r²SCAN gives the Ag-Cu compound Ag4Cu in C2/c a lattice parameter a of 4.932 Å, a lattice constant b of 14.16 Å, a cell parameter along the c axis of 4.919 Å, a density of 10.15 g/cm3, an average nearest-neighbor distance of 2.746 Å and a β angle of the conventional unit cell of 109.5 °.